Compound; Symmetry; System; Functional; Remark; Result; measured
Mg2ZnO3; P42/mmc; -; r²SCAN; -; formation energy -2.41 eV per atom; -
ordered W₀.₅Mo₀.₅Al₅; P312; -; EAM (force field); -; lowest optical phonon at the zone centre (negative if imaginary) 46.12 cm⁻¹; -
LaRhBiO₆; P312; -; MACE-MPA-0 (machine-learned potential); -; formation energy -1.75 eV per atom; -
ordered Mg₀.₅Hg₀.₅Se; P4̄m2; (001) biaxial strain, ε = +2.4%; PET-OMat-S (machine-learned potential); -; "energy relative to the unstrained cell 4.032 meV/atom; mean in-plane stress, positive in tension 0.935 GPa"; -
SbOBr (antimonyl bromide); P4/nmm; -; HSEsol; -; volume 19.9 Å³ per atom; -
K2AsOF5; I4mm; -; r²SCAN; -; "density 3.173 g/cm³; mean distance to the nearest neighbour 2.004 Å; lattice constant a 5.635 Å; lattice constant c 8.705 Å; mean distance from K to its 12 nearest neighbours 2.923 Å"; -
Cu₃O; P3̄1m; -; r2SCAN-L; -; density of states within about 0.2 eV of the Fermi level 0.227 states/eV per atom; -
In₂SSe₂; Cm; -; TM; -; volume 27.6 Å³ per atom; -
Y₃RuAl₃Si₂; P6̄2m; -; SevenNet-0 (machine-learned potential); -; volume 19.5 Å³ per atom; -
Cr₂Co; Fd3̄m; (111) biaxial strain, ε = -0.5%; GGA-PBEsol; doubtful: the average over energy may be far from the value at the Fermi level itself, and can even change the other way; density of states within about 0.2 eV of the Fermi level 1.072 states/eV per atom; -
wurtzite aluminium nitride; P6₃mc; (112̄0) in-plane biaxial strain of -2.25%, no out-of-plane cell relaxation; DFT-LDA; -; "energy relative to the unstrained cell 17.80 meV/atom; mean in-plane stress, positive in tension -12.08 GPa"; -
MoNi₂Ru; P4/mmm; -; MACE-MPA-0 (machine-learned potential); -; volume 12.9 Å³ per atom; -
ZrS₃ (zirconium trisulphide); P2₁/m; uniaxial strain ε = +1.5% along [100]; GFN1-xTB (tight binding); doubtful: it relaxed to a cell whose proportions differ from the given one's by over 8%; calculated band gap 1.06 eV; unstrained ZrS3 (monoclinic, P21/m): optical gap = 2.17 eV (single crystal, optical transmission)
K₂TaNbO₆; R3; -; GGA-PBEsol; -; calculated band gap 4.18 eV; KTa0.5Nb0.5O3 (alloy): band gap = 3.6 eV
Mg₂Sc₂Pd; I4/mmm; -; HISS; -; calculated band gap 0.00 eV; -
B₇P₂As₃Sb₂; R3m; -; HSE; -; calculated smallest direct gap 2.085 eV; -